Computed values

rhombohedral Ir3Zn2 (R-3m), Ga_Zn, substitution level 1/14 by DFT-PBEsol => DOS near E_F (about ±0.4 eV) 0.673 states/eV per atom
RbPS3 (Immm), (110) surface, 10.7 Å film by r2SCAN+D3(BJ) => surface energy per unit area 0.2 J/m2
trigonal Ru2Ni5Ge2Si2 (P3m1), neutral v_Ni (next to 3 Ge, 5 Ni, 3 Ru and 3 Si), cell size N_atoms = 33 by DFT-HSE06 => DOS near E_F (about ±0.4 eV) 0.335 states/eV per atom
rhombohedral Pt3Se4 (R-3m), Cl_Se (site 2 of 2), substitution level 1/16 by r2SCAN+rVV10 => DOS near E_F (about ±0.4 eV) 0.308 states/eV per atom
cubic ordered Sr0.75Ca0.25O (Pm-3m), neutral He_i, 32-atom supercell, elemental reference states by SevenNet-l3i5+D3(BJ) (machine-learned potential) => energy of formation 0.9 eV
hexagonal TiPdGe (P-62m), Nb_Pd, with 16.7% niobium by r2SCAN+SOC => DOS near E_F (about ±0.4 eV) 0.578 states/eV per atom
Sr2Mg4InGe3 (P-4m2) by DFT-r2SCAN => DOS near E_F (about ±0.4 eV) 0.238 states/eV per atom
delta-Al3Ni2, Pt_Ni, substitution level 1/12 by rSCAN (remark: doubtful: it includes the strain energy of another functional's geometry) => ΔE_sub -0.9 eV
monoclinic ScSbSe2Te (Cm), 2D sheet, 3-layer slab by r2SCAN+D3(BJ) (remark: doubtful) => vacuum work function 4.5 eV
Sc4Ru2ZnGa (R-3m), Al substituting for Zn, 1 in 4 by MACE-MPA-0 (machine-learned potential) => ΔE_sub -0.2 eV
monoclinic Fe5Co3Pt8 (Pm), neutral Co_Fe (site 4 of 5), 32-atom supercell, elemental reference states by DFT-r2SCAN => energy of formation 0.4 eV
monoclinic KNdW2O8 (C2/m) by PBEsol+SOC => largest atomic spin magnetic moment 2.763 Bohr magnetons, largest orbital moment magnitude on any atom 2.105 Bohr magnetons
orthorhombic Hf2ZrTaSi2 (Fmm2) by r2SCAN+SOC => DOS near E_F (about ±0.4 eV) 0.413 states/eV per atom
orthorhombic In2S3 (Pbam), P_S (site 2 of 3), substitution level 1/24 by r2SCAN+D3(BJ)-ATM (remark: doubtful: it includes the strain energy of another functional's geometry) => ΔE_sub 2.1 eV
trigonal CsFeMo2O8 (P-3), neutral Fe_Mo, cell size N_atoms = 36 by DFT-r2SCAN (remark: not the ground state) => net spin magnetisation per cell 17 Bohr magnetons, largest atomic spin magnetic moment 4.026 Bohr magnetons
(10-10) hexagonal Nb2V3Al surface (P63/mmc), 8.4 Å slab by DFT-PBEsol => surface energy per unit area 2.7 J/m2